Computed values

- LiNbO3-type ZnSnO3 in R3c: evGW@r2SCAN calculated minimum direct energy gap 3.899 eV [experiment: band gap = 3.4 eV]
- double perovskite Sr2AlTaO6: HSEsol calculated minimum direct energy gap 5.112 eV